hexagonal Ti2Co3Ga (space group P6_3/mmc, no. 194); PBEsol; density of states within about 0.4 eV of the Fermi energy: 1.300 states/eV per atom
trigonal NbMoS3Se (space group P3m1, no. 156), substitutional bismuth on the selenium site, site fraction 1/4; GFN1-xTB (tight binding); density of states within about 0.4 eV of the Fermi energy: 0.545 states/eV per atom